Calculated properties

corundum-type Ti2O3 (space group R-3c) by HSE06 => spin moment at the Ti site 0.59 Bohr magnetons
B19 TiPd (space group Pmma) by LAK => spin moment at the Ti site 0.79 Bohr magnetons
half-Heusler TiCoSn by r2SCAN => spin moment at the Ti site 0.00 Bohr magnetons, spin moment at the Co site 1.03 Bohr magnetons
TiOBr (space group Pmmn) by r²SCAN+rVV10 => spin moment at the Ti site 0.65 Bohr magnetons